r2SCAN on r2SCAN+rVV10 geometries predicts that an N atom (in C16H40N4Ta, which has no bond to the surface; bonded to 2 C and Ta; one of 2 alike) of reacted Ta(NtBu)(NEt2)3 (turned into C16H40N4Ta (with H from the slab, with no bond to the surface)) on ruthenium (0001) bearing a complete H adlayer in the fcc positions (coverage = 0.63/nm2) (remark: other products may be lower; the hole is probably overscreened in this small cell; a charge-transfer final state, so the main line may lie higher) has a Q_Bader of N (final state, incl. core-hole charge) of -1.19 e and a Bader electrons gained by the adsorbate upon core-hole creation (overestimates the charge transfer) of 0.43. DFT-r2SCAN gives a complex of a Si-for-Al substitution and a Si-for-Al substitution in wurtzite AlN (No. 186) (charge 0, atom: N with 1 Si at 1.71 Å and 2 Al at 1.86 Å, 1.7 Å from the defect) a QTAIM atomic charge of N in the ground state of -2.30 e and a Δq_Bader(N) relative to the pristine bulk of 0.10 e. DFT-r2SCAN gives a Fe-for-B substitution in zinc-blende BN (defect charge of +1) a mean QTAIM charge q(N) of 4 atoms 1.7 Å from the centre of the defect of -1.82 e and a mean QTAIM charge q(B) of 11 atoms 2.6 Å from the centre of the defect of 2.19 e. r2SCAN on r2SCAN+rVV10 geometries gives an N atom (in C6H18N3Ti; bonded to 2 C and Ti; one of 2 alike) of the adsorbed product of the step Ti(NMe2)4 → Ti(NMe2)3* + NMe2* on unpassivated germanium (100) in the p(2×2) tilted-dimer structure (coverage = 0.78/nm2) (remark: the product may have lower forms) a Q_Bader of N (ground state) of -1.23 e, a Q_Bader of N (final state, incl. core-hole charge) of -1.19 e, a Bader electrons gained by the adsorbate upon core-hole creation (overestimates the charge transfer) of 0.41 and an initial-state N 1s CLS range over like atoms (max − min) of 0.08 eV. r2SCAN on r2SCAN+rVV10 geometries gives an N atom (in C6H17HfN2O; bonded to 2 C and Hf, and to Ga of the surface) of the adsorbed product of the step O-Hf(NEtMe)3* + H2O → O-Hf(NEtMe)2(OH)* + HNEtMe (earlier: Hf(NEtMe)4 binds at O-H and loses NEtMe as HNEtMe) on amorphous InGaZnO4 with 6.9 OH per nm² (coverage 0.86 per nm²) (remark: one small patch, and a learned potential made the glass; the surface is metastable, as it has a lower form; the product may have lower forms) a Q_Bader of N (ground state) of -1.29 e, a Q_Bader of N (final state, incl. core-hole charge) of -1.21 e and a Bader electrons gained by the adsorbate upon core-hole creation (overestimates the charge transfer) of 0.28. r2SCAN on r2SCAN+rVV10 geometries predicts that an N atom (in a molecule with no bond to the surface; bonded to 2 C and Zr; accepting an H bond from O; one of 3 alike) of intact adsorbed ZrCp(NMe2)3 on OH-terminated α-cristobalite SiO2(101) bearing 4.9 single Si–OH groups per square nanometer (coverage = 0.61/nm2) (remark: at best metastable, as a reacted form is lower) has a Q_Bader of N (ground state) of -1.29 e, a Q_Bader of N (final state, incl. core-hole charge) of -1.20 e, a Bader electrons gained by the adsorbate upon core-hole creation (overestimates the charge transfer) of 0.14 and an initial-state N 1s CLS range over like atoms (max − min) of 0.28 eV. r2SCAN on r2SCAN+rVV10 geometries gives an N atom (in C6H18N3Si; bonded to 2 C and Si, and to Si of the surface; N-C 1.49 Å, N-Si 2.09 Å, N-surface Si 1.80 Å) of reacted SiH(NMe2)3 (split into C6H18N3Si (on N and Si) and H (on N)) on bare β-Si3N4(0001) (coverage 0.67 per nm²) (remark: the surface is metastable, as it has a lower form; other products may be lower) a Q_Bader of N (ground state) of -1.58 e, a Q_Bader of N (final state, incl. core-hole charge) of -1.37 e and a Bader electrons gained by the adsorbate upon core-hole creation (overestimates the charge transfer) of 0.22.